DFT results

ordered Mo0.25W0.75O3 (space group Pm) by PBEsol (remark: doubtful: the cell and its end members may not have kept one structure) -> energy of mixing from WO3 and MoO3 in the Pbcm structure 2.003 meV/atom